Computed values

According to transition-state theory on ωB97M-V//r²SCAN+rVV10, the reaction C5H15N2OSi* + H* → C5H16N2OSi at a full inhibitor layer of tris(dimethylamino)(methyl)silane (bound by SiMe(NMe2)3 + H* → SiC5H15N2* + C2H7N; 1.8 per nm²) on amorphous Al₂O₃ with 7.2×10¹⁴ OH/cm² (cell footprint 1.11 nm²) (remark: r2SCAN+rVV10 missed its lab check on layers' densities and losses; one patch of a glass that a learned potential made; the slab has a lower form) has an E_a(forward, 250 °C) in the Arrhenius rate law of 0.78 eV, a log10(k_f/s⁻¹) at 250 °C of 6.5, a lg(k_rev/s⁻¹), T = 250 °C of 11.9, an Arrhenius activation energy for product desorption into the gas phase at 250 °C of 1.21 eV and a log10 of the first-order rate constant for desorption of the gaseous product in s⁻¹ at 250 °C of 7.1. At the transition-state theory on optB88-vdW//r²SCAN+rVV10 level, the reaction C5H13O3Si* + H* → C5H14O3Si at a full inhibitor layer of trimethoxy(propyl)silane (bound by Si(nPr)(OMe)3 + H* → SiC5H13O2* + CH4O; 2.5 per nm²) on amorphous HfO2 with 6.7 OH per nm² (1.19 nm² cell) (remark: r2SCAN+rVV10 missed its lab check on layers' densities and losses; a higher saddle may lie on the way; one patch of a glass that a learned potential made) shows an E_a(forward, 250 °C) in the Arrhenius rate law of 1.02 eV, a log10(k_f/s⁻¹) at 250 °C of 4.5 and a lg(k_rev/s⁻¹), T = 250 °C of 12.7.